Q: What does r2SCAN+rVV10 give for YOF(01-12) (R-3m)/Mo(111) (Im-3m) (remark: this method missed its lab check)?
A: The out-of-plane ε∞ of the film is 3.31.

Q: What does r2SCAN+rVV10 give for LaOF(100) (P4/nmm)/Ta(110) (Im-3m) (remark: this method missed its lab check)?
A: The out-of-plane ε∞ of the film is 3.55.

Q: What does r2SCAN+rVV10 give for P21/c La2SiO5(010) on Fm-3m TaC(100) (remark: this method missed its lab check)?
A: The out-of-plane ε∞ of the film is 3.66.

Q: What does r2SCAN+rVV10 give for I41/amd TiO2(112) on Fm-3m Pt(100) (remark: this method missed its lab check)?
A: The out-of-plane ε∞ of the film is 6.00.

Task: estimate the r2SCAN+rVV10 result for SiO2(110) (I-42d)/Ru(10-11) (P63/mmc) (remark: this method missed its lab check).
Answer: out-of-plane ε∞ of the film 2.20

Q: What does r2SCAN+rVV10 give for HfO2(210) (Pca21)/1L-WSe2 (remark: this method missed its lab check)?
A: The out-of-plane ε∞ of the film is 4.71.

Task: estimate the r2SCAN+rVV10 result for F-43m BN(110) on P42/mnm IrO2(100) (remark: this method missed its lab check).
Answer: out-of-plane ε∞ of the film 4.48

Q: What does r2SCAN+rVV10 give for Pnma LaScO3(100) on Pm-3m NiAl(110) (remark: this method missed its lab check)?
A: The out-of-plane ε∞ of the film is 4.65.

Task: estimate the r2SCAN+rVV10 result for P4/nmm LaOBr(001) on Im-3m Mo(100) (remark: carriers leaked into the film; this method missed its lab check).
Answer: out-of-plane ε∞ of the film 4.27

Q: What does r2SCAN+rVV10 give for YAlO3(001) (Pnma)/NiSi2(110) (Fm-3m) (remark: this method missed its lab check)?
A: The out-of-plane ε∞ of the film is 3.94.

Task: estimate the r2SCAN+rVV10 result for Ca(OH)2(0001) (P-3m1)/Co(0001) (P63/mmc) (remark: this method missed its lab check).
Answer: out-of-plane ε∞ of the film 2.49

Q: What does r2SCAN+rVV10 give for BaF2(110) (Fm-3m)/1L-HfS2 (remark: this method missed its lab check)?
A: The out-of-plane ε∞ of the film is 2.30.

Task: estimate the r2SCAN+rVV10 result for Ta2O5(100) (C2/c)/Ru(0001) (P63/mmc) (remark: this method missed its lab check).
Answer: out-of-plane ε∞ of the film 5.12

Q: What does r2SCAN+rVV10 give for HfO2(10-1) (P21/c)/NiSi(011) (Pnma) (remark: this method missed its lab check)?
A: The out-of-plane ε∞ of the film is 4.43.

Q: What does r2SCAN+rVV10 give for YOF(0001) (R-3m)/1L-HfSe2 (remark: this method missed its lab check)?
A: The out-of-plane ε∞ of the film is 3.11.

Task: estimate the r2SCAN+rVV10 result for Pnma SrZrO3(010) on Im-3m Fe(100) (remark: this method missed its lab check).
Answer: out-of-plane ε∞ of the film 4.25

Q: What does r2SCAN+rVV10 give for Ga2O3(0001) (R-3c)/1L-WSe2 (remark: this method missed its lab check)?
A: The out-of-plane ε∞ of the film is 3.94.

Q: What does r2SCAN+rVV10 give for ZrO2(111) (Fm-3m) (distorted by relaxation)/Pt(111) (Fm-3m), which rearranged (remark: this method missed its lab check)?
A: The out-of-plane ε∞ of the film is 5.11.

Task: estimate the r2SCAN+rVV10 result for TiO2(101) (P42/mnm)/MoO2(100) (P42/mnm), which rearranged (remark: carriers leaked into the film; this method missed its lab check).
Answer: out-of-plane ε∞ of the film 7.41

Task: estimate the r2SCAN+rVV10 result for Pnma YF3(010) on Fm-3m Cu(110) (remark: this method missed its lab check).
Answer: out-of-plane ε∞ of the film 2.59

Task: estimate the r2SCAN+rVV10 result for F-43m BN(110) on Pm-3m NiAl(110) (remark: this method missed its lab check).
Answer: out-of-plane ε∞ of the film 4.48

Task: estimate the r2SCAN+rVV10 result for Pm-3m LaAlO3(110) on P4/mmm TiAl(110) (remark: this method missed its lab check).
Answer: out-of-plane ε∞ of the film 4.47

Q: What does r2SCAN+rVV10 give for GeO2(10-10) (P3121)/Ru(10-11) (P63/mmc) (remark: this method missed its lab check)?
A: The out-of-plane ε∞ of the film is 2.99.

Task: estimate the r2SCAN+rVV10 result for CaF2(111) (Fm-3m)/graphene (remark: this method missed its lab check).
Answer: out-of-plane ε∞ of the film 2.21

Task: estimate the r2SCAN+rVV10 result for HfZrO4(001) (P21)/Nb(100) (Im-3m) (remark: this method missed its lab check).
Answer: out-of-plane ε∞ of the film 4.79

Q: What does r2SCAN+rVV10 give for Fm-3m ZrO2(110), distorted by relaxation, on Fm-3m Au(110) (remark: this method missed its lab check)?
A: The out-of-plane ε∞ of the film is 5.02.

Task: estimate the r2SCAN+rVV10 result for Si3N4(10-10) (P31c)/SrRuO3(100) (Pnma) (remark: this method missed its lab check).
Answer: out-of-plane ε∞ of the film 4.07

Task: estimate the r2SCAN+rVV10 result for P4/nmm LaOF(001) on Pnma SrRuO3(010) (remark: this method missed its lab check).
Answer: out-of-plane ε∞ of the film 3.15

Task: estimate the r2SCAN+rVV10 result for ScAlN2(100) (Pmc21)/Au(111) (Fm-3m) (remark: carriers leaked into the film; this method missed its lab check).
Answer: out-of-plane ε∞ of the film 5.41

Q: What does r2SCAN+rVV10 give for SrHfO3(010) (Pnma)/Pt(100) (Fm-3m) (remark: this method missed its lab check)?
A: The out-of-plane ε∞ of the film is 4.09.

Task: estimate the r2SCAN+rVV10 result for Fm-3m CaF2(110) on Fm-3m Ir(110) (remark: this method missed its lab check).
Answer: out-of-plane ε∞ of the film 2.21

Q: What does r2SCAN+rVV10 give for YAlO3(110) (Pnma)/Co(10-11) (P63/mmc) (remark: this method missed its lab check)?
A: The out-of-plane ε∞ of the film is 3.87.